Calculated properties

compound & space group & case & theory & remark & result \\
\hline
(010)-oriented IrPtSi2 surface & Pmc21 & 12.0 Å film & GGA-PBEsol & doubtful & density of states within about 0.2 eV of the Fermi energy 0.196 states/eV per atom \\
Ca2GeO4 & P21/c & N at the O position (N_O) (site 2 of 4), 1 in 16 & GGA-PBE & - & net spin magnetic moment per cell 1 μB; max. atomic spin moment ms 0.725 μB \\
MnP-type NiSi & - & - & LDA & - & density of states within about 0.2 eV of the Fermi energy 0.256 states/eV per atom \\
ZnS & - & (10-10) film, about 10 Å thick, with Te for the outermost S & GGA-PBEsol & - & CBM depth below vacuum 3.53 eV \\
Sn2S3Te & R-3m & As at the S position (As_S), 1 in 12 & r²SCAN & doubtful: it includes the strain energy of another functional's geometry & substitutional energy 1.78 eV \\
TiSi & Cmmm & - & SevenNet-l3i5 (machine-learned potential) & - & cell volume per atom 14.7 Å^3/atom \\
hcp Zn & P63/mmc & (10-10) surface, 9.1 Å film & GGA-PBE & - & density of states within about 0.4 eV of the Fermi energy 0.321 states/eV per atom \\
YTiGe & P4/nmm & neutral Y-site vacancy (V_Y), 24-atom cell & r²SCAN & - & average nearest-neighbor outward relaxation at the defect site 0.013 Å; displacement d_max of the most displaced host atom 0.224 Å \\
(110)-oriented Pb5S4Se surface & I4/mmm & 8.8 Å film & PET-MAD-S 1.6 (machine-learned potential) & - & surface formation energy 0.32 J m⁻² \\
Ti2HfSnS8 & C222 & - & GGA-PBE & doubtful & electron effective mass 0.38 m_e \\
Fe & I4/mmm & neutral H interstitial defect (H_i), 32-atom cell & GGA-PBE & - & density of states within about 0.4 eV of the Fermi energy 1.253 states/eV per atom; spin polarization near the Fermi level 1.46 %; net spin magnetic moment per cell 0.537 μB; max. atomic spin moment ms 1.709 μB \\
ThAl2Pt & Cmcm & - & GGA-PBEsol & - & cell volume per atom 19.8 Å^3/atom \\
(110)-oriented Fe2PtPd surface & Pmmm & 6.5 Å film & GGA-PBE & - & net magnetization 1.70 μB/atom \\
ZnCd7Te8 & P3m1 & - & r²SCAN & - & hole effective mass (harmonic mean over directions) 0.256 m_e \\
PbSn3O8 & Cmmm & - & SevenNet-0 (machine-learned potential) & - & lowest q = 0 optical phonon frequency ν_opt (minus sign if imaginary) 89.03 1/cm \\
Pb2LaNbS3O3 & Pmm2 & - & MACE-MPA-0 (machine-learned potential) & - & frequency of the highest optical mode at Γ in the computed cell 865.9 1/cm \\